Simulation summary

With RPBE//r2SCAN+rVV10, we obtain for the reaction O-InMe2* + MeNH2 → O-InMe(NHMe)* + CH4 (co-reactant's ligand exchange; following O-H* + InMe3 → O-InMe2* + CH4; the grafted In is bonded to one O and one OH of the surface) on α-cristobalite SiO2(101) with 4.9 single silanols per nm² (1.63 nm² cell) (remark: r2SCAN+rVV10 missed its lab check on barriers) a ΔE‡ relative to the adsorbed reactants of 1.26 eV and an energy of the activated complex with the isolated reactants taken as zero of 0.65 eV.

With RPBE//r2SCAN+rVV10, we obtain for the reaction AsH3(g) + H* → AsH2* + H2(g) (exchange with a surface group; the two bonds swap partners) at a surface Ge atom on H-terminated Ge(001)-(2×1) (in-plane supercell area 2.56 nm²) (remark: not checked against measurements) an activation energy with respect to the adsorbed reactant of 1.60 eV, a ΔE‡ measured from the infinitely separated reactants of 1.80 eV, a reverse barrier height with respect to the products in their adsorbed state of 2.10 eV and an overall energy barrier including desorption (largest rise from any state to a later one) of 1.80 eV.